zinc-blende Si0.5Ge0.5 (F-43m), defect pair of a Ga atom occupying a Si lattice site and a missing Si atom, an ordered alloy, charge 0, spin 1/2, about C1 symmetry, nucleus: Ge with 3 Si at 2.40 to 2.41 Å, with the most spin | DD-PBE0 on HSE06 geometries (remark: the isotropic part lacks core polarization) | isotropic ⁷³Ge hyperfine coupling a: -109 MHz | axial ⁷³Ge hyperfine coupling b (A∥ = a + 2b): -15.3 MHz
alpha-quartz GeO2 (P3121), S on O's site, charge +1, spin 1/2, about C1 symmetry, nucleus: Ge with 3 O at 1.72 Å and 1 S at 2.26 Å, 2.26 Å from the atom with the most spin, mean of 2 alike | DD-PBE0 on HSE06 geometries (remark: a lower, rearranged state exists; the isotropic part lacks core polarization) | isotropic ⁷³Ge hyperfine coupling a: 9.53 MHz | axial ⁷³Ge hyperfine coupling b (A∥ = a + 2b): 0.56 MHz